Calculated properties

HSE06 + transition-state theory with a kT/h prefactor gives a Ge dangling bond backed by two Si and one Ge near the interface of SiO2 on relaxed Si0.5Ge0.5(001) (0.5 Å into the Si0.5Ge0.5 from interface 2, total charge +1, reaction: Ge-H → bare Ge + H in a nearby bond) (remark: one path at one site in one model; the products have a lower arrangement; this method missed its lab check) a zero-point-corrected log10 of the reverse reaction rate in s⁻¹ at 125 °C of 6.7 and a zero-point-corrected log10 of the reverse reaction rate in s⁻¹ at 400 °C of 9.5.